Simulation summary

Calculations on MgBaTe$_2$ (No. 166) with r2SCAN+rVV10 yield a mean electron mass of 0.41 electron masses.